| crystal | symmetry | method | E_f [eV atom⁻¹] |
|---|---|---|---|
| Al₂CuNaTe₄ | C2/m | DFT-r2SCAN | -0.57 |